{"compound": "orthorhombic Hf4Ni3Pt", "space_group": "Pmm2", "method": "r2SCAN", "⟨V_Bader⟩(Hf) [Å^3]": 14.1, "⟨V_Bader⟩(Ni) [Å^3]": 18.0, "⟨V_Bader⟩(Pt) [Å^3]": 23.6}
{"compound": "orthorhombic Ca5In2", "space_group": "Ibam", "method": "r2SCAN", "reflectance at a wavelength of 450 nm [%]": 58, "reflectance at a wavelength of 550 nm [%]": 58, "reflectance at a wavelength of 633 nm [%]": 58, "reflectance at a wavelength of 650 nm [%]": 58}
{"compound": "tetragonal CaCuGa5", "space_group": "P4/mmm", "method": "r2SCAN", "unscreened Drude plasma energy [eV]": 6.91, "lowest of the three principal unscreened plasma energies [eV]": 5.79, "lowest bulk plasmon energy [eV]": 13.69, "plasmonic figure of merit −ε′/ε″ at 633 nm": 0.66, "solar absorptivity of the opaque material [%]": 23, "visible transmittance T_vis at a film thickness of 10 nm [%]": 14}
{"compound": "Hf5Rh2In4", "space_group": "Pbam", "method": "r2SCAN", "imaginary dielectric function ε2 (interband only) at 3 eV": 16, "imaginary dielectric function ε2 (interband only) at 5 eV": 11}
{"compound": "filled skutterudite LaRu4As12", "space_group": "Im-3", "method": "r2SCAN", "imaginary dielectric function ε2 (interband only) at 0.5 eV": 17, "imaginary dielectric function ε2 (interband only) at 0.75 eV": 5.8, "imaginary dielectric function ε2 (interband only) at 1 eV": 6.4, "imaginary dielectric function ε2 (interband only) at 1.25 eV": 5.5, "imaginary dielectric function ε2 (interband only) at 1.5 eV": 4.0, "imaginary dielectric function ε2 (interband only) at 2 eV": 14}
{"compound": "cubic HfTiMnFe", "space_group": "F-43m", "method": "r2SCAN + spin-orbit coupling", "mL(Hf) with spins along the a direction [μ_B]": -0.023, "mL(Ti) with spins along the a direction [μ_B]": -0.035, "mL(Mn) with spins along the a direction [μ_B]": -0.018, "mL(Fe) with spins along the a direction [μ_B]": 0.045}
{"compound": "ScPu2Cl6", "space_group": "C2/m", "method": "HSE06", "computed band-gap energy [eV]": 0.4}
{"compound": "Nb3W2Mo", "space_group": "Imma", "method": "r2SCAN", "imaginary dielectric function ε2 (interband only) at 3 eV": 21, "imaginary dielectric function ε2 (interband only) at 5 eV": 22}
{"compound": "Cs(NH3)NH2", "space_group": "Pnma", "method": "r2SCAN", "bulk-to-shear modulus ratio": 2.20, "longitudinal sound velocity vL [km s⁻¹]": 2.79, "transverse speed of sound [km s⁻¹]": 1.48, "average sound velocity [km s⁻¹]": 1.66, "T_Debye [K]": 217, "theoretical minimum κL [W m⁻¹ K⁻¹]": 0.62}
{"compound": "RhTe2", "space_group": "Pa-3", "method": "r2SCAN", "unscreened Drude plasma energy [eV]": 4.01, "lowest bulk plasmon energy [eV]": 5.97, "solar absorptivity of the opaque material [%]": 51, "visible transmittance T_vis at a film thickness of 10 nm [%]": 22, "average interband ε₂ between 800 and 2500 nm": 17}
{"compound": "tetragonal Pd6AgSb", "space_group": "P4/mmm", "method": "r2SCAN", "imaginary dielectric function ε2 (interband only) at 3 eV": 11, "imaginary dielectric function ε2 (interband only) at 5 eV": 5.3}
{"compound": "tetragonal Mn3Ni2", "space_group": "P4/mmm", "method": "r2SCAN", "density of states at the Fermi energy [per eV per atom]": 0.39}